DFT-LDA predicts that Zn5CdS3Se3 [P3m1] (remark: doubtful: it includes the strain energy of another functional's geometry) has an enthalpy of formation of -0.71 eV/atom.

PET-OMat-S (machine-learned potential) gives Zr2GeSi3N8 [R-3m] an enthalpy of formation of -0.79 eV/atom.

PBE+D3(BJ) gives Zr2Br7Cl [P1] an enthalpy of formation of -1.67 eV/atom.

SevenNet-0 (machine-learned potential) gives CdZn5S3O3 [P3m1] an enthalpy of formation of -0.98 eV/atom.

DFT (PBE) predicts that hafnium germanate (HfGeO4) [Ima2] has an enthalpy of formation of -2.44 eV/atom.

DFT (PBEsol) predicts that Pd2SiGe [Pmc21] has an enthalpy of formation of -0.55 eV/atom.

PET-OMat-S (machine-learned potential) predicts that Ni4Ti4GeSi3 [Pm] has an enthalpy of formation of -0.78 eV/atom.

rev-vdW-DF2 gives PbGePBr [Pmn21] an enthalpy of formation of -0.43 eV/atom.

optB88-vdW gives a freestanding sheet of MoWTe4 [Pm] (1L nanosheet) (remark: doubtful: it includes the strain energy of another functional's geometry) an enthalpy of formation of 0.01 eV/atom.

PET-OMat-S (machine-learned potential) gives SnBaS2 [P21/c] an enthalpy of formation of -1.31 eV/atom.

PET-OMat-S (machine-learned potential) predicts that HfZrN2 [P4/mmm] has an enthalpy of formation of -1.81 eV/atom.

PBE+D4 predicts that Mg4CdO5 [Cm] (remark: doubtful: it includes the strain energy of another functional's geometry) has an enthalpy of formation of -2.38 eV/atom.